First-principles data

Formula	Space group	Method	Result
ordered In0.5Ga0.5Sb	No. 10	PBEsol+D3	density of states within about 0.2 eV of the Fermi level 0.515 states/eV per atom; mean Fermi velocity 8.453 10⁵ m/s
ordered W0.25Mo0.75	No. 65	LDA	density of states within about 0.2 eV of the Fermi level 0.600 states/eV per atom; mean Fermi velocity 7.240 10⁵ m/s
MoPt	P-6m2	r2SCAN+SOC	density of states within about 0.2 eV of the Fermi level 0.737 states/eV per atom; mean Fermi velocity 5.711 10⁵ m/s
PdCd	No. 221	r2SCAN	density of states within about 0.2 eV of the Fermi level 0.381 states/eV per atom